Compound; System; Theory; Remark; Result
V_N near the SiO2/Si3N4 interface; interface 2, depth 6.2 Å into a-Si3N4, 3 silicon neighbors; TASK; "one site in one model; a nearby site is lower; a lower state of another sort isn't counted; the same calculation in HSE06 missed its lab check"; "effective Hubbard correlation energy U of the defect at charge +1 0.91 eV; effective Hubbard correlation energy U of the defect at charge 0 1.47 eV"
an interstitial O2 molecule in amorphous In2O3; at a site beside a void where it rests at charge 0 as a triplet O2 molecule, with O bonded to no metal, and O bonded to In at 2.54 Å; r²SCAN; "a learned potential made the glass; not checked against measurements, and a related check on crystals missed; one site in one model; in a larger cell the conduction band may take its electrons"; correlation energy U including structural relaxation 0.47 eV
near-interface oxygen vacancy in a-HfO2/a-InGa3Zn2O8; mixed Ga/In/Zn coordination (2/1/1), 1.7 Å inside a-InGa3Zn2O8 from interface 2; TASK; "one site in one model; a nearby site is lower; a lower state of another sort isn't counted; includes a wider rearrangement of the stack; not converged with the cell's size; a lower structure may be missing; the same calculation in HSE06 missed its lab check"; effective Hubbard correlation energy U of the defect at charge +1 -1.87 eV
peroxide defect formed by hole self-trapping (charge state +2) in a-InGaZnO4 (cooling rate 270 K/ps); within a few Å of a VBM O site, initial bond lengths: O–Ga 1.86 Å, O–Zn 1.93 Å, O–In 2.09 Å; HSE06 (relaxed in HSE06); "a learned potential made the glass; not checked against measurements, and a related check on crystals missed; one site in one model"; correlation energy U including structural relaxation -0.43 eV
an O vacancy near the interface of SiO2 on 4H-SiC(11-20); 1.7 Å into the amorphous SiO2 from interface 2, at a site bonded to 2 Si; HSE06; "one site in one model; the carrier is trapped on other atoms nearby; the defect moves or rebonds away from this site; this method missed its lab check"; effective Hubbard correlation energy U of the defect at charge -1 0.28 eV
interstitial O2 molecule in a-InZnO with In:Zn = 1:3; at a void-edge site hosting molecular O2 (S = 1) at q = 0, one O coordinated to Zn at 2.47 Å and the other to no metal; HSE06 (relaxed in HSE06); "a learned potential made the glass; not checked against measurements, and a related check on crystals missed; one site in one model; includes a lasting rearrangement of the glass"; correlation energy U including structural relaxation 0.29 eV
N on O's site in amorphous In-Ga oxide (In:Ga = 3:1); at an O site originally bonded to Ga at 1.84 Å, Ga at 1.98 Å, In at 2.24 Å, In at 2.43 Å; HSE06 (relaxed in HSE06); "a learned potential made the glass; not checked against measurements, and a related check on crystals missed; one site in one model"; correlation energy U including structural relaxation -0.56 eV
interstitial O in amorphous In-Ga-Zn oxide (In:Ga:Zn = 2:1:3); at a site where it rests at charge 0 as a peroxide ion, with O bonded to Zn at 2.01 Å, Zn at 2.01 Å, Zn at 2.05 Å, and O bonded to Zn at 1.92 Å, In at 2.20 Å; DD-PBE0; "a learned potential made the glass; not checked against measurements, and a related check on crystals missed; a single hole may be bound too weakly; one site in one model"; correlation energy U including structural relaxation -0.82 eV